DFT results

## GdVO4, (100)-cut slab, thickness ≈ 7 Å, Se substituted for the outermost O
HISS results
ionisation energy: 6.34 eV

## SnBr2 in P-3m1, sheet, 4 layers
LDA results
ionisation energy: 6.47 eV

## (001)-oriented KLiCu2Cl4 surface in I222, 8.0 Å thick film
HSE06 results
ionisation energy: 6.43 eV

## Cd2Mn3O8 in C2/m, (110) surface, 10.0 Å film
HSE06 results
remark: not the ground state
ionisation energy: 6.91 eV

## GeTe2 in I-42d, (110) surface, 12.4 Å film
SCAN results
ionisation energy: 5.13 eV

## (001)-oriented EuI2 surface in Pnma, 8.2 Å thick film
r²SCAN results
ionisation energy: 4.07 eV

## (100)-oriented TaIrO4 surface in C2/m, 11.9 Å thick film
r²SCAN+D3(BJ)-ATM results
ionisation energy: 6.56 eV

## HfZrSSe3 in Cm, atomically thin sheet, 3 monolayers
r²SCAN+rVV10 results
remark: doubtful
ionisation energy: 6.05 eV